Si dangling bond back-bonded to three O atoms near the interface of SiO<sub>2</sub> on Si<sub>0.75</sub>Ge<sub>0.25</sub>(110) strained to Si, 4.3 Å into the amorphous SiO2 from interface 2, total charge 0, reaction: Si• + H2 → Si-H + H
functional: r2SCAN+rVV10
remark: one path at one site in one model; the products have a lower arrangement; the same calculation in HSE06 missed its lab check
final-state energy, E<sub>FS</sub>, with the bare neutral dangling bond and H<sub>2</sub> in the gas phase as the energy zero: 0.39 eV

a Si dangling bond (backed by three C) near the interface of SiO2 on 4H-SiC(1-100), 0.2 Å into the 4H-SiC from interface 1, total charge 0, reaction: Si• + H2 → Si-H + H
functional: HISS
remark: one path at one site in one model; the end was held apart, and is no minimum; the same calculation in HSE06 missed its lab check
final-state energy, E<sub>FS</sub>, with the bare neutral dangling bond and H<sub>2</sub> in the gas phase as the energy zero: 0.93 eV

twofold-coordinated N with a dangling bond (bonded to two Si) near Si<sub>3</sub>N<sub>4</sub>/Al<sub>0.25</sub>Ga<sub>0.75</sub>N interfaces on polar Al<sub>0.25</sub>Ga<sub>0.75</sub>N faces, 2.4 Å into the amorphous Si3N4 from interface 2, the N face, (000-1), of Al0.25Ga0.75N against Si3N4, total charge 0, reaction: N• + H2 → N-H + H
functional: RPBE
remark: one path at one site in one model; an end point may not be fully relaxed; the end differs between HSE06 and r2SCAN; not checked against measurements
final-state energy, E<sub>FS</sub>, with the bare neutral dangling bond and H<sub>2</sub> in the gas phase as the energy zero: 0.90 eV

a Ga dangling bond (backed by three N) near the interface of SiO2 on the polar faces of GaN, 0.7 Å into the GaN from interface 1, the Ga face, (0001), of GaN against SiO2, total charge 0, reaction: Ga• + H2 → Ga-H + H
functional: HISS
remark: one path at one site in one model; the released atom ends up bonded, not free; not checked against measurements
final-state energy, E<sub>FS</sub>, with the bare neutral dangling bond and H<sub>2</sub> in the gas phase as the energy zero: 0.44 eV
total-energy change from separated reactants to separated products: 1.06 eV

unsaturated bond on a Ga atom bonded to three N atoms, close to the interface of Al<sub>2</sub>O<sub>3</sub> on Al<sub>0.25</sub>Ga<sub>0.75</sub>N(0001), 0.9 Å into the Al0.25Ga0.75N from interface 1, the Ga face, (0001), of Al0.25Ga0.75N against Al2O3, total charge 0, reaction: Ga• + H2 → Ga-H + H
functional: LC-ωPBE
remark: one path at one site in one model; the end was held apart, and is no minimum; not checked against measurements
final-state energy, E<sub>FS</sub>, with the bare neutral dangling bond and H<sub>2</sub> in the gas phase as the energy zero: 1.38 eV

unsaturated bond on a Ga atom bonded to three N atoms, close to the interface of HfO<sub>2</sub> on GaN(0001), 0.7 Å into the GaN from interface 1, the Ga face, (0001), of GaN against HfO2, total charge 0, reaction: Ga• + H2 → Ga-H + H
functional: r2SCAN+rVV10
remark: one path at one site in one model; the end was held apart, and is no minimum; the released atom ends up bonded, not free; not checked against measurements
final-state energy, E<sub>FS</sub>, with the bare neutral dangling bond and H<sub>2</sub> in the gas phase as the energy zero: 0.91 eV

Si dangling bond back-bonded to three Si atoms near the SiO<sub>2</sub>/Si(001) interface, 0.7 Å into the Si from interface 2, total charge 0, reaction: Si• + H2 → Si-H + H
functional: HSE06
remark: one path at one site in one model; the released atom ends up bonded, not free; an end point may not be fully relaxed; the path dips below its end; this method missed its lab check
final-state energy, E<sub>FS</sub>, with the bare neutral dangling bond and H<sub>2</sub> in the gas phase as the energy zero: 0.16 eV

an N dangling bond (backed by three Ga) near the interface of Al2O3 on GaN(0001), 1.1 Å into the GaN from interface 2, the N face, (000-1), of GaN against Al2O3, total charge 0, reaction: N• + H2 → N-H + H
functional: LC-ωPBE
remark: one path at one site in one model; the released atom ends up bonded, not free; not checked against measurements
final-state energy, E<sub>FS</sub>, with the bare neutral dangling bond and H<sub>2</sub> in the gas phase as the energy zero: -0.17 eV
total-energy change from separated reactants to separated products: -0.40 eV